| formula | symmetry | theory | a [Å] | cell parameter along the c axis [Å] | crystallographic density Dx [g/cc] | nearest-neighbor distance averaged over all atoms [Å] |
|---|---|---|---|---|---|---|
| ordered Cd₀.₈Hg₀.₂O | I4/m | DFT (PBEsol) | 7.512 | 4.712 | 9.121 | 2.330 |